ordered BaAl0.5Ga1.5O4 (P1, no. 1)
functional: PBEsol
remark: doubtful
harmonic average of the effective mass of holes over crystal directions: 4.566 m_e

Bi2O2BrI (P4mm)
functional: PBEsol+D3(BJ)
remark: doubtful: it relaxed to a cell whose proportions differ from the given one's by over 8%
harmonic average of the effective mass of holes over crystal directions: 0.647 m_e
G_VRH: 31.99 GPa
isotropic Young's modulus in the Voigt–Reuss–Hill (VRH) scheme: 80.65 GPa
elastic constant C11: 126.0 GPa
elastic constant C12: 64.15 GPa

YScCu2O2Se2 (P4mm, no. 99)
functional: SevenNet-0+D3(BJ) (machine-learned potential)
elastic constant C44: 15.20 GPa
ν_VRH: 0.375

Ca2GeAl (Cmcm)
functional: LDA
formation energy: -0.53 eV atom⁻¹

In2Al4N3P3 (Cm, no. 8)
functional: r2SCAN
formation energy: -0.69 eV atom⁻¹

Hg2MgSSe2 (P3m1, no. 156)
functional: HISS
me*: 0.10 m_e

LaZrPO6 (P312, no. 149)
functional: MACE-MPA-0 (machine-learned potential)
remark: without LO-TO splitting
highest phonon wavenumber at q = 0 (without LO–TO splitting): 687 cm-1

Zr3N2 (R-3m), at 1.5 GPa
functional: SCAN+rVV10
remark: doubtful: the average over energy may be far from the value at the Fermi level itself, and can even change the other way
average DOS within approximately ±0.2 eV of the Fermi level: 0.438 states/eV per atom

ZnCd3As4O14 (C2)
functional: MACE-MPA-0 (machine-learned potential)
largest normal-mode wavenumber at the simulation cell's Brillouin-zone center: 878.1 cm-1

InGeBiS (P3m1, no. 156)
functional: PET-OMAD-S+D3(BJ) (machine-learned potential)
bulk elastic modulus: 42 GPa

ordered ZnS0.25Te0.75 (P3m1, no. 156)
functional: r2SCAN+D3(BJ)
volume: 25.8 A^3/atom

Ti5HfSb2 (P-4m2)
functional: PET-OMat-S (machine-learned potential)
remark: without LO-TO splitting
highest phonon wavenumber at q = 0 (without LO–TO splitting): 280 cm-1

BeInAlTeSe3 (P1, no. 1)
functional: PBEsol
average bond length from Te to its 3 closest atoms: 2.609 Å

Ag4AuSn (C2)
functional: HSE06
formation energy: -0.05 eV atom⁻¹

ordered Mg1.5Zn0.5OS (Pmm2, no. 25)
functional: HISS
volume: 13.5 A^3/atom

SrAgO2 (C2/m, no. 12)
functional: r2SCAN
largest normal-mode wavenumber at the simulation cell's Brillouin-zone center: 515.3 cm-1

CuC2N3 (Cmcm, no. 63), +1% biaxial strain in the (001) plane
functional: rVV10
total energy per atom referenced to zero strain: 0.239 meV atom⁻¹
mean in-plane stress σ∥ (positive = tensile): 0.278 GPa

TiW2C2 (Immm, no. 71)
functional: HSE06
average DOS within approximately ±0.2 eV of the Fermi level: 0.315 states/eV per atom
G_VRH: 161.1 GPa
isotropic Young's modulus in the Voigt–Reuss–Hill (VRH) scheme: 404.6 GPa
ν_VRH: 0.256
polycrystalline longitudinal sound velocity: 6.241 km s⁻¹
shear sound speed (polycrystalline): 3.575 km s⁻¹

HfIn2 (P4/mmm, no. 123)
functional: r2SCAN
volume: 23.5 A^3/atom

Rb3Sc3Te4Se2 (C2/m, no. 12)
functional: r2SCAN+D3(BJ)-ATM
formation energy: -1.61 eV atom⁻¹

ordered Hf0.5Zr0.5SSe (P2/m, no. 10)
functional: PET-OMat-S+D3(BJ) (machine-learned potential)
volume: 23.1 A^3/atom

CuGeNO (Pmc2_1, no. 26)
functional: r2SCAN
remark: doubtful
harmonic average of the effective mass of holes over crystal directions: 1.112 m_e

TaVW2 (Imm2, no. 44), on the lattice of TaNbW2
functional: PBEsol
average DOS within approximately ±0.2 eV of the Fermi level: 0.856 states/eV per atom
Fermi-surface average of vF: 4.534 10⁵ m/s
orientationally averaged unscreened plasma frequency: 6.106 eV
direction-averaged ρλ: 7.567 10⁻¹⁶ Ω m²

Mg2Cd5S7 (R3m, no. 160)
functional: PBEsol
lowest optical phonon frequency at Γ (imaginary shown as negative): 23.05 cm-1

Ru5Pt (P-6m2)
functional: MACE-MPA-0 (machine-learned potential)
G_VRH: 174.5 GPa
isotropic Young's modulus in the Voigt–Reuss–Hill (VRH) scheme: 443.7 GPa
elastic constant C11: 611.1 GPa
elastic constant C12: 204.9 GPa
elastic constant C13: 180.0 GPa
elastic constant C33: 558.6 GPa

VFe3 (I4/mmm, no. 139)
functional: r2SCAN
remark: doubtful
magnetic moment per atom: 1.48 μB per atom

TiNbAlC (P-6m2, no. 187)
functional: r2SCAN
a: 3.067 Å
lattice constant c: 13.89 Å
D_calc: 5.274 g/cm3
mean nearest-neighbor separation: 2.316 Å
shortest Al nearest-neighbor distance: 2.871 Å

Mg3STe2 (P-3m1, no. 164), +1% biaxial strain in the (10-10) plane
functional: PET-OMAD-S+D3(BJ) (machine-learned potential)
remark: without LO-TO splitting
highest phonon wavenumber at q = 0 (without LO–TO splitting): 298 cm-1

LaIrSb (P6_3/mmc, no. 194)
functional: r2SCAN
computed electronic band gap: 0.00 eV

InSbNAs (R3m, no. 160), on the lattice of InGaNAs
functional: r2SCAN
average DOS within approximately ±0.2 eV of the Fermi level: 0.318 states/eV per atom

ZrAu4Zn3 (P4/mmm)
functional: PBEsol
volume: 16.5 A^3/atom

Ti4Fe (I4/m, no. 87), +1.6% biaxial strain in the (001) plane
functional: BEEF-vdW
volume: 15.7 A^3/atom